First-principles data

Q: What does r2SCAN meta-GGA give for the (10-10) hexagonal CSi surface in P6$_{3}$mc, No. 186 (wurtzite phase, slab thickness 18.6 Å, optimized in a 1×1 cell, interplanar distance 1.77 Å at the cut, each surface terminated by Si and C, Si site at a depth of 0.72 Å from the outermost atom)?
A: The z − z$_{bulk}$ (z along the outward surface normal) is 0.07 angstrom, the lateral atomic relaxation from the bulk-truncated position is 0.06 angstrom, the Bader effective charge Q is 2.82 e and the shortest Si-C interatomic distance is 1.816 angstrom.

Q: What does r2SCAN meta-GGA give for the (110) cubic CdSe surface in F-43m, No. 216 (19.5 Å thick slab, relaxed (1×1) surface cell, cleaved between planes 2.17 Å apart, both surfaces terminated by Cd and Se, topmost Se atom)?
A: The z − z$_{bulk}$ (z along the outward surface normal) is 0.18 angstrom, the lateral atomic relaxation from the bulk-truncated position is 0.14 angstrom, the Bader effective charge Q is -0.72 e and the shortest Se-Cd interatomic distance is 2.583 angstrom.

Q: What does r2SCAN meta-GGA give for the (211) cubic F$_{2}$Sr surface in Fm-3m, No. 225 (CaF2-type, Sr site 2.24 Å beneath the outermost atom of a 15.4 Å slab, each surface terminated by Sr and F, cut across a 1.18 Å interplanar gap, relaxed in a 1×1 surface unit cell) (remark: the clean faces are a reconstruction, which may need heat to form)?
A: The z − z$_{bulk}$ (z along the outward surface normal) is -0.03 angstrom, the lateral atomic relaxation from the bulk-truncated position is 0.06 angstrom, the Bader effective charge Q is 1.72 e and the shortest Sr-F interatomic distance is 2.428 angstrom.

Q: What does GGA-PBEsol give for a kink in the [010]-directed step bounding the (100) terrace of cubic NTi in Fm-3m, No. 225 (unreconstructed vicinal (13 -1 3) surface, kink spacing 6.3 Å, terrace width 9.1 Å, kink short by 0.5 N atoms relative to bulk and terraces, N atom with 4 neighbours within 2.53 Å)?
A: The displacement Δz from the ideal bulk site along the outward normal of the vicinal surface is 0.02 angstrom and the average change from bulk in the lengths of bonds to neighboring atoms is -2.9 %.